First-principles data

When gaseous W(CO)4(NCMe) (name: (acetonitrile)tetracarbonyltungsten) is calculated with ωB97M-V//ωB97X-D3(BJ), the W 5d AO contribution to the ionized MO (vertical ionization) is 51 % and the C 2p AO contribution to the ionized MO (vertical ionization) is 19 %.

We ran r2SCAN+rVV10 on the added Ni atom (originally bonded to 4 Cl) carrying 2 NMe2 (the surface has 2 Cl fewer) on (101̄4) surface of NiCl₂ with one extra NiCl₂ unit (A = 1.44 nm² per surface cell) and found that its Bader net atomic charge (NAC) of Ni is 1.06 e, its total ligand charge from Bader analysis is -0.84 e, its outward relaxation of the Ni atom is 0.34 angstrom, its shortest surface bond of the Ni atom is 2.35 angstrom and its number of remaining Ni–surface bonds is 2.

We ran optB88-vdW//rev-vdW-DF2 on Si₃H₈(ads) → SiH₃SiH₂(ads) + SiH₃(ads) on the Si-terminated (111) surface of NiSi₂ at a CH₂CHCH₂ precoverage of 5.2 nm⁻² (lateral cell area: 1.15 nm²) (remark: the same calculation in rev-vdW-DF2 missed its lab check on clean surfaces' barriers; the layer has a lower arrangement that the search missed; the surface itself rearranges; the search may have missed a lower arrangement of the layer; no saddle, and the path may rise further) and found that its peak energy of the proposed reaction pathway with respect to the gaseous reactant is 2.29 eV.

When antipolar o-Hf₀.₇₅Zr₀.₂₅O₂ (Pbca) with 6.25% Gd cation substitution compensated by 1.56% vacancies on the O sublattice (zero stress, one Hf₂₃Zr₇Gd₂O₆₃ special quasirandom structure (SQS)) is calculated with LDA (remark: not checked against measurements), the energy above the polar orthorhombic phase (Pca2_1) is -9.8 meV per formula unit.

When the pre-reaction complex of the gas-phase protolysis MoBr₄ + HCOOH → Mo(HCOO)Br₃ + HBr (S = 1) is calculated with r2SCAN-D4//ωB97X-D3(BJ) (remark: not checked against measurements), the H_rel (298 K, separated reactants as zero) is -56.8 kJ mol⁻¹.

We ran optB88-vdW on rev-vdW-DF2 geometries on an ordered monolayer of the phosphonic acid C7H9O3P (R-PO(OH)2 → RPO3H* + H*, R = benzyl, H* on a surface anion) on pristine (110) surface of rutile TiO₂ (packing density 2.61 molecules/nm², 1 per supercell) (remark: not checked against measurements; sensitive to the slab's thickness) and found that its energy change per molecule on reaction of the gas with the uncoated surface (negative if energy is released) is -3.13 eV.

We ran LAK on r2SCAN geometries on an O atom (bonded to 1 In, 1 Ga and 2 Zn; 2.65 Å from the defect) at an O vacancy holding one H (charge -1; as H on metal; the missing O was bonded to 1 In and 3 Zn; nearest metals In at 1.6 Å, Zn at 2.0 Å, Zn at 2.0 Å, Zn at 2.2 Å and Zn at 3.1 Å) in amorphous oxide with a metal composition of In:Ga:Zn = 2:1:3 (remark: such values missed their lab check; a learned potential made the glass; it may ionize in a larger cell; metals trap two of the electrons, and in HSE06 such forms are almost never as stable as charge +1; the sign means little, as η is near 1) and found that its ¹⁷O C_Q is 2.94 MHz.

When Au on W's site at the 1/2⟨111⟩ screw dislocation in W in Im-3m (Burgers vector 1/2⟨111⟩, line along ⟨111⟩, one defect per 8.2 Å of line) is calculated with PBEsol (remark: the same calculation in r2SCAN missed its lab check), the binding energy to the dislocation (positive = attractive) is 1.32 eV.

We ran r2SCAN on GaSb (F-43m) with a substitutional germanium concentration of 1.1×10²¹ cm⁻³ (6.25% of the gallium sublattice) (periodically repeated neutral impurities, r2SCAN+rVV10 lattice of the pure host) (remark: not checked against measurements; rough, as the carriers share unlike valleys) and found that its computed ΔEg from dopant-induced strain only is -0.067 eV.

We ran r2SCAN on an O atom (bonded to 4 In; 2.89 Å from the defect) at an O vacancy (charge +2; the missing O was bonded to 3 In; nearest metals In at 2.2 Å, In at 2.4 Å, In at 2.7 Å, Zn at 2.9 Å and In at 3.4 Å) in amorphous In-Zn oxide (In:Zn = 5:1) (remark: such values missed their lab check; a learned potential made the glass) and found that its ¹⁷O C_Q is 2.96 MHz and its EFG asymmetry parameter η is 0.81.

When the reaction AlH(CH₃)₂ + CH₃C(O)OH → AlH(CH₃C(O)O)(CH₃) + CH₄ in the gas phase is calculated with transition-state theory with Eckart tunneling on PBE0-D3(BJ)//ωB97X-D3(BJ) (remark: the same calculation in ωB97M-V missed its lab check on rates; in ωB97M-V at 300 °C it's limited by collisions, so only an upper bound; overstated, as the saddle lies below the reactants), the log10 of the bimolecular rate constant in cm³/(molecule·s) at 100 °C (high-pressure limit) is -9.4, the log10 of the bimolecular rate constant in cm³/(molecule·s) at 200 °C (high-pressure limit) is -9.3, the log10 of the bimolecular rate constant in cm³/(molecule·s) at 300 °C (high-pressure limit) is -9.3 and the log10 of the bimolecular rate constant in cm³/(molecule·s) at 400 °C (high-pressure limit) is -9.3.

We ran ωB97M-V/SMD//B3LYP-D4 with 12 explicit outer waters on the dication [Rh(C₃H₄N₂)(OH)(H₂O)₄]²⁺ in water (octahedral, singlet, ligand bound by 1 ring N, protonated at ring N; ligand, in any protonation state: pyrazole) and found that its intrinsic atomic orbital charge summed over the explicit outer waters is 0.50 e.

When C on O's site next to La on Al's site in α-Al2O3 in R-3c (charge -1, spin 1/2, about C1 symmetry, nucleus: O with 4 Al at 1.84 to 2.04 Å, 2.68 Å from the atom with the most spin) is calculated with HSE06, the Fermi contact hyperfine coupling a_iso of ¹⁷O is -22.6 MHz, the electron–nuclear dipolar coupling constant T for ¹⁷O (A∥ = A_iso + 2T) is -5.87 MHz, the quadrupolar coupling constant χ of oxygen-17 is 2.81 MHz, the EFG asymmetry parameter η is 0.49, the Voronoi spin population of the atom is 0.038 electrons and the atomic s spin population ρs (PAW sphere) is 0.003 electrons.

When a 6-layer stack of BN in Ab Bc Ab Ca Ab Bc stacking (anion positions in capital letters, lowest atomic plane first) is calculated with LDA (remark: not checked against measurements; the LDA lacks long-range dispersion), the Eb per interface is 10.28 meV/Å^2.

We ran rev-vdW-DF2 on cyclo[C(CC)CCCHCH]* on Al/Ru-terminated RuAl(110) and found that its net Bader charge of the adsorbate is -2.22 e, its ΔWF on adsorption, 1.01 nm² per adsorbate is -0.37 eV and its highest harmonic vibrational frequency of the adsorbate is 3119 1/cm.

When Al on La's site next to interstitial H in hexagonal La2O3 in P-3m1 (charge -1, Cs symmetry, local vibrational mode: the 4th highest of 7, mainly a stretch of O-Al) is calculated with r2SCAN (remark: its lab check passed, but had no case like this), the ν_harm is 690 1/cm and the harmonic LVM frequency with one ¹⁶O located 1.78 Å from the defect Al replaced by ¹⁸O is 678 1/cm.

We ran LAK on r2SCAN+rVV10 geometries on γ-InSe (R3m) with Cl on 2% of the Se sites (3.4×10²⁰ cm⁻³) (bulk layered crystal, periodic array of neutral dopants, site beside 3 In (in its layer's upper half, along z), at the undoped r2SCAN+rVV10 lattice, no spin-orbit coupling) (remark: not checked against measurements) and found that its ratio of doped to pristine band group velocity at the Fermi level, with supercell folding corrected for is 0.93, its unfolded spectral weight at the Fermi wave vector kF is 76 %, its Cl-projected weight of the band at EF is 4.4 % and its percentage contribution of the replaced atom to the undoped band at the Fermi level is 0.7 %.

We ran r2SCAN+rVV10 on a metal–ferroelectric–metal stack (P4mm PbZr₀.₅Ti₀.₅O₃ (001) film, VN (001) electrodes, short-circuited) (17 cation planes thick, ending in (Zr,Ti)O2, ordered alloy, rock-salt VN strained to fit the film, abrupt single-domain model, at the interface that the polarization points away from) (remark: not checked against measurements) and found that its areal number density of film O to electrode V contacts is 12.6 per nm², its length of the shortest contact between oxygen in the film and vanadium in the electrode is 2.00 angstrom, its mean interfacial bond length between film O and electrode V is 2.00 angstrom, its areal number density of film Zr to electrode N contacts is 3.1 per nm², its length of the shortest contact between zirconium in the film and nitrogen in the electrode is 2.25 angstrom and its mean interfacial bond length between film Zr and electrode N is 2.25 angstrom.

When a substrate-free film of 6 cation layers cut parallel to (001) from crystalline GeO₂ of the α-PbO₂ structure type (Pbcn) (2×1 slab supercell, top and bottom each binding 5 H₂O per 46 Å² cell, (hkl) in the 4.3 × 5.3 × 4.8 Å setting) is calculated with r2SCAN+rVV10 (remark: not checked against measurements), the mean interplanar spacing of cation planes 1 and 2 over both film surfaces, indexed from each surface inwards is 2.417 angstrom, the mean interplanar spacing of cation planes 2 and 3 over both film surfaces, indexed from each surface inwards is 2.382 angstrom and the mean interplanar spacing of cation planes 3 and 4 over both film surfaces, indexed from each surface inwards is 2.390 angstrom.

When the gas-phase dissociation SePhCl⁺ → SeCl⁺ + Ph is calculated with ωB97M-V//ωB97X-D3(BJ) (remark: not checked against measurements), the dissociation energy (T = 0 K) is 4.24 eV.

When an O atom (bonded to 2 In and 2 Zn; 3.87 Å from the defect) at interstitial H (charge +1; as a hydroxyl; nearest metals In at 2.5 Å, Ga at 2.6 Å, In at 2.7 Å, In at 2.7 Å and In at 2.7 Å) in amorphous oxide with a metal composition of In:Ga:Zn = 3:1:1 is calculated with LAK on r2SCAN geometries (remark: such values missed their lab check; a learned potential made the glass), the ¹⁷O C_Q is 2.28 MHz.

When the complex formed by beryllium on a lattice site and oxygen on a lattice site in diamond (carbon) (charge 0, atom: Be with 3 C at 1.63 Å and 1 O at 1.68 Å, part of the defect) is calculated with r2SCAN ΔSCF (remark: such values missed their lab check, which had only other elements; one k-point can split like atoms by about 0.3 eV), the ΔEB(Be 1s) relative to Be_C (q = -2) is 3.50 eV.

We ran HSE06 on r2SCAN geometries on an O atom (bonded to 3 Ga; 2.57 Å from the defect) at interstitial H (charge -1; as H on metal; nearest metals Ga at 1.6 Å, Ga at 1.8 Å, Zn at 2.8 Å, Ga at 3.1 Å and In at 3.2 Å) in amorphous In-Ga-Zn oxide (In:Ga:Zn = 1:4:1) (remark: such values missed their lab check; a learned potential made the glass; usually not the lowest form at this charge) and found that its ¹⁷O C_Q is 6.32 MHz.

When the complex formed by phosphorus on the silicon site and an oxygen self-interstitial in alpha-quartz silicon dioxide in P3₂21 (total magnetic moment 1 μB for q = 0 and 0 μB for q = -1, metastable configuration at q = 0) is calculated with DD-r2SCAN (remark: such values missed their lab check), the emission linewidth at 0 K for electron capture by the 0 charge state is 0.60 eV and the luminescence band width at 0 K for capture of a hole by the defect with charge -1 is 0.62 eV.

We ran r2SCAN on Al incorporated on the Si sublattice where C54-type TiSi₂(001) coherently joins O-terminated low-quartz SiO₂(0001) (interfacial area of 0.59 nm² per solute, 1:1 surface-cell matching, rotated 0.1°, strains of -2.9% and -3.4% applied to SiO₂, a the shortest and c the longest lattice axis) (remark: not checked against measurements; an idealized interface, with no sites tried inside the SiO2; the host has moments that may be an artifact; the conductor would break within itself first; the fracture surfaces are metastable; the bare oxygen-rich face may have a lower form) and found that its free surface segregation energy, bulk TiSi₂ substitutional site → TiSi₂ fracture surface (negative when surface-bound) is -0.47 eV.

We ran RPBE//r2SCAN+rVV10 on the reaction W(NtBu)2(NMe2)2 → W(NtBu)2(NMe2)* + NMe2* (dissociative adsorption) on TiN(100) clean surface (lateral cell area of 1.16 nm²) (remark: r2SCAN+rVV10 missed its lab check on barriers; a lower path may exist; crowded by its periodic images) and found that its transition-state energy relative to the adsorbed state is 0.81 eV, its energy of the transition state above the separated reactants is 1.82 eV, its barrier for the reverse reaction is 0.23 eV and its maximum uphill energy along the reaction pathway, from any state to any later one is 1.82 eV.

When the reaction SiH3N(CH3)2* → SiH2N(CH3)2* + H* on Si-terminated MnP-type RhSi(011) (axes b < a < c) precovered with 10.1 F per nm² (1.58 nm² cell) is calculated with RPBE//rev-vdW-DF2 (remark: the surface itself rearranges; the layer rearranges into a lower form than its reference; it may split as it lands; the layer has a lower arrangement that the search missed; counts from the reactant's rearranged layer; may include a further rebuilding of the surface), the forward activation barrier from the adsorbed reactant is 0.35 eV.

When the band of the twist of SiH2 bonded to two Ge (one mode per cell) at the reacting site before the step SiH2* → SiH* + H* (bridging neighbouring atoms of two dimers in one row (Ge and Ge)) on otherwise unpassivated Si(001)-2×1 with one Ge surface layer (A_cell = 2.4 nm²) is calculated with r2SCAN+rVV10 (remark: not checked against measurements), the IR intensity per cell with the field normal to the surface is 0.0 km/mol.

We ran r2SCAN on the recoil ejection of MoCl from the surface of (100)-oriented molybdenum with 2.5 × 10¹⁴ chlorine atoms/cm² added to its bare surface (kick along the outward normal to the group MoCl as a whole with ligands that it shared with its neighbours, which has 9 Mo-Mo and 1 Cl-Mo bonds to the surface and whose Mo lies 2.12 Å below the highest atom, 0.79 nm² cell at 0 K) (remark: this method missed its lab check on differences between elements' cohesive energies) and found that its ΔE for removal of neutral MoCl to infinity (all atoms frozen) is 7.50 eV.

When N on As's site next to O on As's site in zinc-blende GaAs in F-43m (charge +1, Cs symmetry) is calculated with HSE06 at r2SCAN's lattice, the shortest N–Ga bond length at the defect (64-site supercell, single k-point) is 1.965 angstrom and the O–Ga separation averaged over 3 neighbours of the defect's oxygen atom (64-site supercell, single-k-point sampling) is 2.011 angstrom.

We ran r2SCAN+rVV10 on a bilayer of GaSe-type GaInSe2 (Se-In-Ga-Se from the bottom) on SnSe2 sliding from AbC AccA to AbC BaaB stacking (stacking sequence read from the bottom up, capital letters denote anions, lattice-matched by strain) (remark: not checked against measurements) and found that its interlayer binding energy (in AbC AccA stacking) is 15.55 meV/Å², its energy barrier to sliding out of AbC AccA stacking is 19.73 meV per unit cell, its interlayer sliding barrier per unit area leaving AbC AccA stacking is 1.542 meV/Å^2 and its energy barrier to sliding out of AbC BaaB stacking is 11.09 meV per unit cell.

When the reaction HfNF* + H* → HfN* + HF* on Hf/N-terminated HfN(100) is calculated with RPBE//rev-vdW-DF2 (remark: freeing the products takes more than this barrier; a lower minimum lies just before the saddle; only an estimate, as no saddle converged; a reactant or product has no intact minimum), the activation barrier with respect to the separately adsorbed reactants is 2.75 eV.